{"compound": "Zr₂RuSi₂", "space_group": "Immm, no. 71", "method": "r2SCAN", "heat of formation [eV atom⁻¹]": -1.0}
{"compound": "Lu₂Co₂Al", "space_group": "Immm, no. 71", "method": "PBEsol", "heat of formation [eV atom⁻¹]": -0.4}
{"compound": "TlZnRhI₆", "space_group": "P312, no. 149", "method": "r2SCAN", "heat of formation [eV atom⁻¹]": -0.6}
{"compound": "NbTiCN", "space_group": "P6̄m2, no. 187", "method": "r2SCAN", "heat of formation [eV atom⁻¹]": -0.9}